Calculated properties

Formula; System; Method; Electron affinity [eV]
Mn2TiS6; neutral Mn vacancy (V_Mn) in a sheet, 27-atom cell; r2SCAN; 5.74